Computed values

compound, symmetry, case, theory, result
hexagonal NaTaO2, No. 194, H in an interstitial position, "the study of a defect (r²SCAN, against HSE06's band edges)", "defect's formation energy in mid-gap, under the growth that favours it 2.60 eV"
tetragonal NbOCl2F, No. 113, -, hybrid DFT (HSE06), calculated least direct gap 4.15 eV